Computed values

Q: What does DFT-PBEsol give for neutral interstitial Li in rhombohedral Li$_{2}$Si in R-3m (24-atom cell)?
A: The maximum change in position of a host atom is 0.144 Å.